ordered Sn0.8Ge0.2Te(11-20) slab [R-3m, #166], 4.4 Å thick film / HSE06 / EA 3.64 eV